Within r2SCAN on HSE06 geometries, a missing Si atom complexed with interstitial F (v(Si)–Fᵢ) in 4H-silicon carbide (P6₃mc) (4H polytype, charge -1, spin 1, on the hexagonal site of Si, about Cs symmetry, nucleus: Si with 4 C at 1.82 to 1.90 Å, 1.82 Å from the atom with the most spin) is found to have a net spin on the atom (in its Voronoi cell) of 0.006 electrons.
Within DD-PBE0 on HSE06 geometries, Al on Si's site next to In on Si's site in diamond cubic Si (Fd-3m) (charge -1, spin 1/2, about C3v symmetry, nucleus: Si with 4 Si at 2.35 to 2.36 Å, 5.81 Å from the atom with the most spin, mean of 3 alike) is found to have a net spin on the atom (in its Voronoi cell) of 0.013 electrons.
Within hybrid DFT (HSE06), a Si-on-N antisite defect (Si(N)) in β-silicon nitride (charge +2, spin 1/2, on the N site with 3 Si at a mean 1.73 Å, about C1 symmetry, nucleus: Si with 3 N at 1.69 to 1.72 Å and 1 Si at 2.21 Å, 2.21 Å from the atom with the most spin) is found to have a net spin on the atom (in its Voronoi cell) of 0.028 electrons, a net s spin on the atom (in its PAW sphere) of 0.002 electrons, a net p spin on the atom (in its PAW sphere) of 0.009 electrons and a net d spin on the atom (in its PAW sphere) of 0.005 electrons.
Within PBEsol on HSE06 geometries, a Ru-for-Hf substitution (Ru(Hf)) in m-hafnium oxide (charge -1, spin 1/2, about C1 symmetry, nucleus: Ru with 6 O at 1.99 to 2.23 Å, part of the defect and with the most spin) is found to have a net spin on the atom (in its Voronoi cell) of 0.804 electrons.
Within r2SCAN on HSE06 geometries, an Al-for-Si substitution (Al(Si)) in low quartz (silica) (charge +1, spin 1, about C2 symmetry, nucleus: Si with 4 O at 1.60 to 1.61 Å, 3.73 Å from the atom with the most spin, mean of 2 alike) (remark: HSE06, which gave the structure, may spread the hole too far) is found to have a net spin on the atom (in its Voronoi cell) of -0.002 electrons.
A missing Sn atom (v(Sn)) in tetragonal rutile tin dioxide (charge -2, spin 1, about Ci symmetry, nucleus: Sn with 6 O at 1.97 to 2.11 Å, 3.41 Å from the atom with the most spin, mean of 2 alike) was studied in DD-PBE0 on HSE06 geometries (remark: this charge is never the stable one), where its net spin on the atom (in its Voronoi cell) equals 0.000 electrons.